crystal, symmetry, case, method, remark, result, lab value
Hg₅ZnSTe₅, P3m1, keeping the Cd₅ZnSTe₅ lattice, HSE06, -, calculated band gap 0.00 eV, -
Ti₇As, I4/mmm, -, r2SCAN, -, formation energy per atom -0.23 eV atom⁻¹, -
Cs₂NaTa₃O₉, P-3m1, -, MACE-MPA-0 (machine-learned potential), -, formation energy per atom -2.60 eV atom⁻¹, -
YNbSe4, I41/a, at 4 GPa, r2SCAN, -, calculated min. direct gap 0.615 eV, -
CoSnAl₂, Cmcm, -, r2SCAN, -, ρ 6.058 g/cc; average nearest-neighbor distance 2.514 Å; unit-cell parameter a 3.734 Å; unit-cell edge length b 8.883 Å; c 7.656 Å; average of the 13 shortest interatomic distances from the Sn site 2.952 Å, -
Cu3Au-type Ni₃In, -, -, MS2, -, density of states N(E) averaged over approximately EF ± 0.2 eV 0.544 states/eV per atom; average Fermi velocity 3.255 10⁵ m/s; spin polarization near the Fermi level -48.96 %; largest local magnetic moment (spin contribution) 0.406 μ_B, -
alpha-yttrium disilicate, -, "+1% [001] uniaxial strain, lateral dimensions fixed", r2SCAN, -, total energy per atom referenced to zero strain 0.775 meV per atom; uniaxial normal stress (compression negative) 2.039 GPa, -
silver aluminum telluride, I-42d, "(100) in-plane biaxial strain of +3%, no out-of-plane cell relaxation", HSE06, -, calculated min. direct gap 1.852 eV; direction-averaged hole mass mh (harmonic mean) 0.350 m0; total energy per atom referenced to zero strain 16.04 meV per atom; average of the two in-plane principal stresses (tension taken as positive) 2.568 GPa, "unstrained AgAlTe2 (chalcopyrite, I-42d): band gap = 2.35 eV"
ScTaPt₄Ga₂, P-6m2, at 3 GPa, HSE12s+SOC, -, average volume per atom 16.3 A^3/atom, -
MnNi₅Cu₂, I4/mmm, -, PBEsol, -, unit-cell parameter a 3.525 Å; c 13.89 Å; ρ 9.144 g/cc; average nearest-neighbor distance 2.465 Å, -
MnAl₂GeO₆, R3, -, HISS, -, magnetization M 0.50 Bohr magnetons per atom, -
LuNi₆Se₈, Fm-3m, -, r2SCAN-L, doubtful: it includes the strain energy of another functional's geometry, formation energy per atom -0.35 eV atom⁻¹, -
BaSi₇P₁₀, P1, "(001) in-plane biaxial strain of +1.6%, no out-of-plane cell relaxation", LMBJ, -, calculated min. direct gap 1.378 eV, -
Sr₂AuP, R3m, keeping the Ba₂AuP lattice, PET-OMat-S (machine-learned potential), -, elastic tensor component C44 1.93 GPa; Poisson's ratio (Hill) 0.304, -
CoZnAl₂, Cmcm, -, r2SCAN, -, ρ 5.464 g/cc; average nearest-neighbor distance 2.433 Å; unit-cell parameter a 2.938 Å; unit-cell edge length b 9.481 Å; c 7.780 Å; average of the 13 shortest interatomic distances from the Zn site 2.778 Å, -
cesium hexafluoroosmate(V), R-3m, -, PBEsol, -, calculated band gap 1.23 eV, -